Simulation summary

Task: estimate the r²SCAN result for an H atom (neighbours Ga at 1.69 Å (which has 3 O), In at 2.08 Å (5 O); nearest O at 2.53 and 2.65 Å) at an O vacancy holding one H (charge +1; as H on metal; the missing O was bonded to 2 In, 1 Ga and 1 Zn; nearest metals Ga at 1.6 Å, Zn at 2.1 Å, In at 2.4 Å, In at 2.5 Å and Ga at 3.2 Å) in a-InGaZnO (In:Ga:Zn = 4:1:1) (remark: such values missed their lab check, which had only other elements; a learned potential made the glass).
Answer: nuclear quadrupole coupling constant C_Q of ²H 0.042 MHz and asymmetry parameter η of the electric field gradient tensor 0.67

Q: What does HSE06 on r2SCAN geometries give for a Ga atom (bonded to 4 O; 3.53 Å from the defect) at interstitial H (charge +1; as a hydroxyl; nearest metals Ga at 2.3 Å, Ga at 2.5 Å, Ga at 2.6 Å, Ga at 2.7 Å and Ga at 2.9 Å) in non-crystalline In-Ga oxide of metal composition In:Ga = 1:5 (remark: such values missed their lab check; a learned potential made the glass; the sign means little, as η is near 1)?
A: The ⁷¹Ga quadrupole coupling C_Q (eQV_zz/h) is 12.5 MHz.